First-principles data

| crystal | symmetry | functional | remark | maximum imaginary frequency in the phonon spectrum (given as negative) [cm⁻¹] | high-frequency edge of the phonon DOS [cm⁻¹] | ωLO,max at Γ [cm⁻¹] |
|---|---|---|---|---|---|---|
| AgTbSe2 | I4_1md, tetragonal | r²SCAN | has imaginary modes | -53 | 219 | 219 |
| fluorite-type UN2 | - | r²SCAN | has imaginary modes | -147 | 701 | 588 |